W (Im-3m, #229), (100) equi-biaxial tensile straining with free Poisson relaxation perpendicular to the plane
functional: r²SCAN
in-plane normal stress component parallel to [010] at the stress maximum (positive if tensile): 35.8 GPa
normal stress σ acting in the plane at 90° to [010], at the highest point of the stress-strain curve (σ > 0 in tension): 35.8 GPa
shortest W–W bond length at peak stress among bonds present in the unstrained crystal: 2.85 Å
longest W–W bond length at peak stress (bonds as defined in the unstrained crystal): 3.45 Å

Rh (Fm-3m, #225), (110) equi-biaxial tensile straining with free Poisson relaxation perpendicular to the plane
functional: r²SCAN
remark: run without spin, though a magnetic state lies lower at the highest stress; past the first instability in r2SCAN
in-plane normal stress component parallel to [001] at the stress maximum (positive if tensile): 36.7 GPa
normal stress σ acting in the plane at 90° to [001], at the highest point of the stress-strain curve (σ > 0 in tension): 37.7 GPa
shortest Rh–Rh bond length at peak stress among bonds present in the unstrained crystal: 2.52 Å
longest Rh–Rh bond length at peak stress (bonds as defined in the unstrained crystal): 3.06 Å

MoSi2 (I4/mmm), C11b structure, in uniaxial strain normal to (001), lateral lattice held
functional: r²SCAN
remark: past the first instability in r2SCAN
in-plane normal stress component parallel to [100] at the stress maximum (positive if tensile): 9.12 GPa
normal stress σ acting in the plane at 90° to [100], at the highest point of the stress-strain curve (σ > 0 in tension): 9.12 GPa
shortest Mo–Si bond length at peak stress among bonds present in the unstrained crystal: 2.66 Å
maximum Mo–Si bond length at peak stress (bonds as defined in the unstrained crystal): 3.22 Å
shortest Si–Si bond length at peak stress among bonds present in the unstrained crystal: 2.77 Å
longest Si–Si bond length at peak stress (bonds as defined in the unstrained crystal): 2.92 Å

intermetallic NiAl (Pm-3m, #221), uniaxial strain ⊥ (100), zero transverse strain
functional: r²SCAN
remark: run without spin, though a magnetic state lies lower at the highest stress; past the first instability in r2SCAN
in-plane normal stress component parallel to [010] at the stress maximum (positive if tensile): 22.1 GPa
normal stress σ acting in the plane at 90° to [010], at the highest point of the stress-strain curve (σ > 0 in tension): 22.1 GPa
shortest Ni–Ni bond length at peak stress among bonds present in the unstrained crystal: 2.86 Å
longest Ni–Ni bond length at peak stress (bonds as defined in the unstrained crystal): 4.49 Å
shortest Al–Al bond length at peak stress among bonds present in the unstrained crystal: 2.86 Å
longest Al–Al bond length at peak stress (bonds as defined in the unstrained crystal): 4.49 Å

SiC (P6₃mc, #186), 4H structure, uniaxial strain ⊥ (11-20), zero transverse strain
functional: r²SCAN
in-plane normal stress component parallel to [0001] at the stress maximum (positive if tensile): 7.21 GPa
normal stress σ acting in the plane at 90° to [0001], at the highest point of the stress-strain curve (σ > 0 in tension): 14.1 GPa
shortest Si–C bond length at peak stress among bonds present in the unstrained crystal: 1.88 Å
maximum Si–C bond length at peak stress (bonds as defined in the unstrained crystal): 2.23 Å

Mo (Im-3m, #229), uniaxial strain ⊥ (111), zero transverse strain
functional: r²SCAN
remark: past the first instability in r2SCAN
in-plane normal stress component parallel to [1-10] at the stress maximum (positive if tensile): 30.4 GPa
normal stress σ acting in the plane at 90° to [1-10], at the highest point of the stress-strain curve (σ > 0 in tension): 30.4 GPa
shortest Mo–Mo bond length at peak stress among bonds present in the unstrained crystal: 2.84 Å
longest Mo–Mo bond length at peak stress (bonds as defined in the unstrained crystal): 3.63 Å

aluminum nitride AlN (P6₃mc, #186), B4 structure, biaxial tension with ε_xx = ε_yy and σ_zz = 0, z ⊥ (10-10)
functional: r²SCAN
in-plane normal stress component parallel to [-12-10] at the stress maximum (positive if tensile): 40.2 GPa
normal stress σ acting in the plane at 90° to [-12-10], at the highest point of the stress-strain curve (σ > 0 in tension): 41.1 GPa
shortest Al–N bond length at peak stress among bonds present in the unstrained crystal: 1.9 Å
maximum Al–N bond length at peak stress (bonds as defined in the unstrained crystal): 2.24 Å

hafnium oxide HfO₂ (P2₁/c, #14), baddeleyite phase, a < b < c, β = 100°, equibiaxial tensile strain in the (001) plane, relaxed along the plane normal
functional: r²SCAN
in-plane normal stress component parallel to [010] at the stress maximum (positive if tensile): 21.4 GPa
normal stress σ acting in the plane at 90° to [010], at the highest point of the stress-strain curve (σ > 0 in tension): 19.0 GPa
shortest Hf–O bond length at peak stress among bonds present in the unstrained crystal: 2.1 Å
maximum Hf–O bond length at peak stress (bonds as defined in the unstrained crystal): 2.43 Å
shortest O–O bond length at peak stress among bonds present in the unstrained crystal: 2.58 Å
longest O–O bond length at peak stress (bonds as defined in the unstrained crystal): 2.66 Å

GaAs (F-43m), in uniaxial strain normal to (111), lateral lattice held
functional: r²SCAN
remark: past the first instability in r2SCAN
in-plane normal stress component parallel to [1-10] at the stress maximum (positive if tensile): 2.02 GPa
normal stress σ acting in the plane at 90° to [1-10], at the highest point of the stress-strain curve (σ > 0 in tension): 2.02 GPa
shortest Ga–As bond length at peak stress among bonds present in the unstrained crystal: 2.5 Å
maximum Ga–As bond length at peak stress (bonds as defined in the unstrained crystal): 2.83 Å

Si₃N₄ (P6₃/m, #176), beta-Si₃N₄ lattice, one-dimensional strain perpendicular to the (10-10) planes, laterally clamped
functional: r²SCAN
in-plane normal stress component parallel to [0001] at the stress maximum (positive if tensile): 8.39 GPa
normal stress σ acting in the plane at 90° to [0001], at the highest point of the stress-strain curve (σ > 0 in tension): 16.8 GPa
shortest Si–N bond length at peak stress among bonds present in the unstrained crystal: 1.76 Å
maximum Si–N bond length at peak stress (bonds as defined in the unstrained crystal): 2.15 Å

indium phosphide InP (F-43m, #216), uniaxial strain ⊥ (100), zero transverse strain
functional: r²SCAN
in-plane normal stress component parallel to [010] at the stress maximum (positive if tensile): 4.58 GPa
normal stress σ acting in the plane at 90° to [010], at the highest point of the stress-strain curve (σ > 0 in tension): 4.58 GPa
shortest In–P bond length at peak stress among bonds present in the unstrained crystal: 2.93 Å
maximum In–P bond length at peak stress (bonds as defined in the unstrained crystal): 2.93 Å

tungsten silicide WSi₂ (I4/mmm, #139), C11b-type, uniaxial deformation normal to the (001) plane, zero transverse strain
functional: r²SCAN
remark: past the first instability in r2SCAN
in-plane normal stress component parallel to [100] at the stress maximum (positive if tensile): 9.42 GPa
normal stress σ acting in the plane at 90° to [100], at the highest point of the stress-strain curve (σ > 0 in tension): 9.42 GPa
shortest W–Si bond length at peak stress among bonds present in the unstrained crystal: 2.66 Å
maximum W–Si bond length at peak stress (bonds as defined in the unstrained crystal): 3.10 Å
shortest Si–Si bond length at peak stress among bonds present in the unstrained crystal: 2.78 Å
longest Si–Si bond length at peak stress (bonds as defined in the unstrained crystal): 2.84 Å